{"compound": "InSbF6", "space_group": "R-3", "method": "a symmetry test for piezoelectricity", "largest shear piezoelectric strain constant [pC/N]": 0.0}